Simulation summary

crystal	space group	method	remark	formation energy [eV/atom]	experiment
TlGaSTe	#156	SG4	doubtful: it includes the strain energy of another functional's geometry	-0.15	-
Sc$_2$Pd$_9$Ga	#123	r²SCAN	-	-0.75	-
HfTi$_2$S$_4$Se$_2$	#164	GGA-PBEsol	doubtful: it includes the strain energy of another functional's geometry	-1.36	-
ordered Cd$_{0.125}$Hg$_{0.375}$Zn$_{0.5}$S	#156	SOGGA	-	-0.49	-
ordered MgGeSb$_{0.5}$P$_{0.5}$As	#1	r2SCAN-L	doubtful: it includes the strain energy of another functional's geometry	-0.27	-
Sc$_3$Ni$_2$Cd	#123	r²SCAN	-	-0.44	-
SnSeTe	P21/m	MS0	doubtful: it includes the strain energy of another functional's geometry	-0.21	-
P2TeSeS	C2/m	rev-vdW-DF2	-	0.01	-
Hf$_2$Zr$_2$NbN$_5$	#166	PET-OMat-S (machine-learned potential)	-	-1.66	-
Co$_3$BSn	#221	MACE-MPA-0 (machine-learned potential)	-	-0.12	-
In$_3$Au$_2$Co$_2$Sb$_3$	#156	SCAN	doubtful: it includes the strain energy of another functional's geometry	-0.11	-
Cd$_3$SSe$_2$	#156	r²SCAN	-	-0.76	-
Y$_3$Sc$_3$Al$_2$N$_8$	#160	PET-OMAD-S (machine-learned potential)	-	-1.70	-
Cu2HgSnTe4	Aem2	SevenNet-l3i5 (machine-learned potential)	-	-0.16	-
HfFeRhIn	#111	r²SCAN	-	-0.40	-
SrAl$_2$O$_4$	#11	HSE06	-	-3.14	SrAl2O4 (α, P21): formation enthalpy -2338.9 kJ/mol (298 K)